Calculated properties

ωB97X-D3(BJ) run on prereaction complex for gas-phase formation of Ta(OOH)Br4 and HBr from TaBr5 and H2O2 by protonolysis, singlet finished: Ta-Br bond length (bond that breaks during the reaction) = 2.52 Å, bond order (Mayer) of the Ta–Br bond broken on going from reactants to products = 1.01, H-O bond length (bond that breaks during the reaction) = 0.98 Å, bond order (Mayer) of the H–O bond broken on going from reactants to products = 0.93, Ta–O distance (bond formed in the reaction) = 2.34 Å, MBO(Ta–O) for the bond formed during the reaction = 0.37